Simulation summary

## PaPuO₄ (space group R-3m, rhombohedral)
HSE06 results
computed lowest direct bandgap: 2.04 eV

## Rb2TlCo2F7 (space group Imm2)
HSE06 results
computed band gap: 5.1 eV

## LaMg₁₁Pt (space group C2/m, monoclinic)
r²SCAN results
imaginary part of the interband dielectric function at 0.5 eV: 115
imaginary part of the interband dielectric function at 0.75 eV: 69
imaginary part of the interband dielectric function at 1 eV: 45
imaginary part of the interband dielectric function at 1.25 eV: 35
imaginary part of the interband dielectric function at 1.5 eV: 30
imaginary part of the interband dielectric function at 2 eV: 17

## C₁₄H₁₃NOS (space group P2₁, monoclinic)
r2SCAN+rVV10 results
2p-projected electron count per C site in the occupied bands: 2.8
occupied C 2p band center relative to the valence band maximum: -5.34 eV
1s-projected electron count per H site in the occupied bands: 0.7
occupied H 1s band center relative to the valence band maximum: -6.15 eV
2p-projected electron count per O site in the occupied bands: 4.4
occupied O 2p band center relative to the valence band maximum: -3.76 eV